Calculations on Al$_{2}$Th$_{3}$ [P4/mbm, #127] with r²SCAN yield an ε$_{2}$^inter(3 eV) of 9.9 and an ε$_{2}$^inter(5 eV) of 6.2.

With r²SCAN, we obtain for Dy2Au2Sn [P42/mnm] an average partial charge on dysprosium by Bader partitioning of 1.66 e, an average partial charge on gold by Bader partitioning of -1.43 e and an average partial charge on tin by Bader partitioning of -0.45 e.

With r²SCAN, we obtain for Zr3Fe2Zn3 [P-62m] a Zr 4d PDOS at E$_{F}$ (states/eV/Zr atom) of 0.89, a Fe 3d PDOS at E$_{F}$ (states/eV/Fe atom) of 0.65 and a Zn 3d PDOS at E$_{F}$ (states/eV/Zn atom) of 0.011.

With r²SCAN + spin-orbit coupling, we obtain for C$_{7}$H$_{15}$NO$_{4}$ [P2$_{1}$, #4] a valence-band spin-splitting energy of 1 meV and a conduction band spin-splitting energy of 0.00 meV.

Calculations on Cl$_{4}$FeNa$_{2}$ [Pbam, #55] with r²SCAN+U yield a shortest Fe–Cl bond length of 2.43 Å and a shortest Na–Cl bond length of 2.79 Å.

With r²SCAN, we obtain for AlCu$_{2}$GaLa [P4/nmm, #129] a formation energy of -0.42 eV/atom.

Calculations on YbPd [Pm-3m] with r²SCAN yield an ε$_{2}$^inter(3 eV) of 5.9 and an ε$_{2}$^inter(5 eV) of 4.8.

With r²SCAN+U+rVV10, we obtain for As$_{2}$O$_{9}$V$_{3}$ [P4bm, #100] a VB1–VB2 splitting in the spin channel of the VBM of 0.00 eV.